Calculated properties

Crystal	Space group	System	Method	Remark	Result
tetragonal TaPd intermetallic	P4/nmm, No. 129	-1.6% uniaxial strain along [100]	DFT (PBEsol)	-	density of states within about 0.2 eV of the Fermi level 0.557 states/eV per atom; mean Fermi velocity 4.432 10⁵ m/s; energy relative to the unstrained cell 1.558 meV/atom; uniaxial stress, positive in tension -1.740 GPa
Hf4O	Pm-3m	-	hybrid DFT (HSE06)	-	density of states within about 0.2 eV of the Fermi level 0.473 states/eV per atom; shear modulus (Hill average) 93.59 GPa; Young's modulus (Hill average) 231.1 GPa; elastic constant C11 231.7 GPa; elastic constant C12 102.1 GPa; elastic constant C44 119.8 GPa
Ru3LiSi2	P4/mmm	-	r2SCAN-L	-	density of states within about 0.2 eV of the Fermi level 0.714 states/eV per atom
Pb4HgTeSe4	I4/m	-	DFT (PBEsol)	-	density of states within about 0.2 eV of the Fermi level 0.185 states/eV per atom; shear modulus (Hill average) 16.50 GPa; Young's modulus (Hill average) 44.80 GPa; elastic constant C11 85.41 GPa; elastic constant C12 46.70 GPa; elastic constant C13 21.55 GPa
cubic MgVFe₄ intermetallic	F-43m, No. 216	on the lattice of MgTiFe4	DFT-LDA	doubtful	density of states within about 0.2 eV of the Fermi level 0.875 states/eV per atom; spin polarisation near the Fermi level -9.81 %; largest spin moment on one atom 1.850 μB
trigonal BaMgHg₂Al₂ intermetallic	P-3m1, No. 164	-	DFT-LDA	-	density of states within about 0.2 eV of the Fermi level 0.428 states/eV per atom
tetragonal SnO	-	-2% uniaxial strain along [110]	HSE06+D3(BJ)	-	density of states within about 0.2 eV of the Fermi level 0.041 states/eV per atom; energy relative to the unstrained cell 4.252 meV/atom; uniaxial stress, positive in tension -4.211 GPa
rhombohedral HgGaSSe	R3m, No. 160	-	v2-sregTM	-	density of states within about 0.2 eV of the Fermi level 0.578 states/eV per atom
rhombohedral Ga₃Al₂N₄Sb	R3m, No. 160	-	DFT (PBEsol)	doubtful	density of states within about 0.2 eV of the Fermi level 0.139 states/eV per atom
ZrVSb	I4/mmm	-	HSE12s	-	density of states within about 0.2 eV of the Fermi level 0.419 states/eV per atom
rhombohedral HgGeSb₂	R-3m, No. 166	-	DFT-LDA	-	density of states within about 0.2 eV of the Fermi level 0.485 states/eV per atom; mean Fermi velocity 10.41 10⁵ m/s
cubic ZnPtSn intermetallic	F-43m, No. 216	on the lattice of MgPtSn	hybrid DFT (HSE06)	-	density of states within about 0.2 eV of the Fermi level 0.344 states/eV per atom; mean Fermi velocity 12.24 10⁵ m/s
orthorhombic Ca₃Ag₂ intermetallic	Immm, No. 71	-	DFT (r2SCAN)	-	density of states within about 0.2 eV of the Fermi level 0.704 states/eV per atom; Drude plasma energy (mean over directions) 4.801 eV; resistivity times mean free path, ρλ (mean over directions) 13.86 10⁻¹⁶ Ω m²
Ir2Al2Ge	P-3m1	-	DFT (r2SCAN)	-	density of states within about 0.2 eV of the Fermi level 0.360 states/eV per atom
Hf2TaAu	P4/mmm	-	optB88-vdW	-	density of states within about 0.2 eV of the Fermi level 0.873 states/eV per atom; mean Fermi velocity 3.971 10⁵ m/s
tetragonal RhPdCu₆ intermetallic	P4/mmm, No. 123	on the lattice of RhNiCu6	HISS	doubtful	density of states within about 0.2 eV of the Fermi level 0.302 states/eV per atom